DFT results

Formula, Case, Method, Remark, log10 of the relative uptake rate on Ru(0001) versus AlN at 150 °C, log10 of the relative uptake rate on Ru(0001) versus AlN at 250 °C, log10 of the relative uptake rate on Ru(0001) versus AlN at 350 °C
clean Ru(0001) vs. AlN(0001) with 75% of the surface Al atoms terminated by NH2 and 25% by NH3, "initial uptake of tricarbonyl(trimethylenemethane)ruthenium after the inhibitor 3-hexyne (100 Pa; a layer with a one-molecule gap in each cell wherever it stays), precursor pressure of 10 Pa", transition-state theory on r2SCAN+rVV10 (no better than guessing on published processes), "this method missed its lab check on sticking probabilities; first steps on ideal surfaces, not a film's selectivity; this approach missed its lab check on selectivity; uptake on AlN may be too low; uptake on Ru(0001) is rough", 7.4, 5.8, 4.7